Si substituting for Al at the coincidence interface of RuAl(110) with Si-terminated 3C-SiC(111), 1 solute per 1.64 nm², 13:20 surface unit cell match, twist angle 16.1°, SiC strain 0.8% and -1.3% by r2SCAN (remark: not checked against measurements; an idealized interface, with no sites tried inside the SiC; the host has moments that may be an artifact) -> free-surface segregation energy from a substitutional site in bulk RuAl (negative if bound) (solute on the RuAl fracture surface) -0.11 eV
Mn substituting for Al at the coincidence interface of RuAl(110) with Ti-terminated TiN(111), one solute atom per 1.64 nm², matched at 13:21 surface cells, rotated by 11.3°, TiN strained by 1.7% and -1.2% by r2SCAN (remark: not checked against measurements; an idealized interface, with no sites tried inside the TiN; the conductor would break within itself first) -> free-surface segregation energy from a substitutional site in bulk RuAl (negative if bound) (solute on the RuAl fracture surface) -0.09 eV
Ru substituting for Al at the coincidence interface of RuAl(110) with Ti(0001), one antisite atom per 1.26 nm², matched at 10:18 surface cells, rotated by 5.3°, Ti strained by -2.2% and -4.2% by r2SCAN (remark: not checked against measurements; an idealized interface, with no sites tried inside the Ti; a lower structure may exist; a lower, rearranged form isn't counted; the conductor would break within itself first) -> free-surface segregation energy from a substitutional site in bulk RuAl (negative if bound) (antisite atom on the Ti fracture surface) 0.91 eV
S substituting for Ru at the metastable form of the coincidence interface of RuAl(110) with O-terminated α-quartz SiO2(0001), 1 solute per 1.26 nm², 10:6 surface unit cell match, twist angle 0°, SiO2 strain 1.1% and -1% by r2SCAN (remark: not checked against measurements; an idealized interface, with no sites tried inside the SiO2; the partner has distorted; the clean interface may be only metastable; a lower, rearranged form isn't counted; the host has moments that may be an artifact; the interface was relaxed in a higher electronic state; the conductor would break within itself first; the fracture surfaces are metastable; the bare oxygen-rich face may have a lower form) -> free-surface segregation energy from a substitutional site in bulk RuAl (negative if bound) (solute on the RuAl fracture surface) -4.24 eV